Task: estimate the r2SCAN+rVV10 result for WSe₂(0001) [P6₃/mmc] covered by MgO(100) [Fm3̄m].
Answer: work of separation 0.425 J/m², shortest distance across 3.11 Å and interface dipole -0.153 eV

Q: What does a dielectric-dependent hybrid+SOC give for PbTiO3/CaSnO3 on PbSn0.75Ti0.25O3(001) (remark: this method failed a lab check: barrier for electrons)?
A: The electron barrier from the first layer into the second is 0.431 eV.